At the r2SCAN level, monoclinic ReW2Mo2S9Te (Cm, No. 8) (remark: doubtful: it includes the strain energy of another functional's geometry) shows an excess enthalpy over a mechanical mixture of Cm Mo4ReS9Te and Cm W4ReS9Te of 0.319 meV atom⁻¹.